Computed values

compound, symmetry, case, functional, remark, m_e* [mₑ]
Na5CuSb2, R-3m, -, PBE+D3(BJ), doubtful: the gap is so narrow that the bands may be inverted, 0.45
cubic Cd₂FH₃, Pn-3m, -, r²SCAN, -, 0.34
NaLi3C2O6, C2/m, -, GGA-PBEsol, -, 0.80
monoclinic As₂Te₃, C2/m, "atomically thin sheet, thickness 1 layer", PBEsol+D3, -, 0.10
rhombohedral BiGeSbSe₄, R3m, -, rev-vdW-DF2, -, 0.17
cubic Cl₆CsRbSn, F-43m, -, GGA-PBEsol, -, 0.51
tetragonal CaF₈MgSr₂, I4/mmm, -, GGA-PBEsol, -, 0.55
monoclinic GaS₃Sb₃SeTe₂, Cm, "atomically thin sheet, 2L", r²SCAN+D3(BJ), doubtful: the gap is so narrow that the bands may be inverted, 0.47